| compound | method | remark | result |
|---|---|---|---|
| vertical molybdenum ditelluride/gallium(II) sulfide heterostructure of monolayers | r²SCAN+rVV10 with HSE06 band edges | this method failed a lab check: barrier for holes | valence band offset E_v(GaS) − E_v(MoTe2) -1.751 eV |
| Al2Ge2O7(11-1) (C2/c) on top of aluminum phosphide (110) (F-43m) | r²SCAN+rVV10 | - | ideal work of separation 1.13 J m⁻²; minimum interfacial distance 1.80 Å; interfacial dipole 0.20 eV |
| bismuth(0001) on a matlockite-structured bismuth oxychloride (001) substrate | r²SCAN+rVV10 with HSE06 band edges | - | electron injection barrier -0.01 eV |
| crystalline Ru3Ta on amorphous Al2O3 with 2 O/nm² between them | r²SCAN with HSE06 band edges | a learned potential made the glass; doubtful | hole injection barrier 3.928 eV |
| aluminum phosphide (111)A (F-43m) on top of RbHoS2(0001) (R-3m) | r²SCAN+rVV10 | - | ideal work of separation 0.30 J m⁻²; minimum interfacial distance 3.50 Å; interfacial dipole 1.72 eV |
| film of AuGa2 on diamond(111) | r2SCAN | - | interface energy 3.29 J m⁻² |
| tin(100) on a lithiophosphate-structured lithium phosphate (110) substrate | r²SCAN+rVV10 | this method failed a lab check: a work of adhesion's change between two substrates | ideal work of separation 0.28 J m⁻²; W_adh (upper limit 2 × metal surface energy) 0.28 J m⁻²; equilibrium contact angle 122 deg |
| nickel bromide (0001) (R-3m)/iron monosilicide (100) (P213) heterostructure | r²SCAN+rVV10 with HSE06 band edges | - | valence band offset E_v(NiBr2) − E_v(FeSi) -1.62 eV; conduction band offset E_c(NiBr2) − E_c(FeSi) 0.21 eV |
| hafnium ditelluride (0001) (P-3m1) on top of strontium orthotitanate (110) (I4/mmm) | r²SCAN+rVV10 | - | minimum interfacial distance 2.92 Å; interfacial dipole 0.08 eV |
| strontium(111) on a fluorite-structured calcium fluoride (111) substrate | r²SCAN+rVV10 | - | interfacial separation 2.43 Å |
| vertical palladium diselenide/tungsten sulfoselenide heterostructure of monolayers | r²SCAN+rVV10 with HSE06 band edges | this method failed a lab check: barrier for holes | valence band offset E_v(WSeS) − E_v(PdSe2) 0.071 eV |
| iridium(001) on a scheelite-structured calcium tungstate (001) substrate | r²SCAN+rVV10 with HSE06 band edges | - | electron injection barrier 1.83 eV |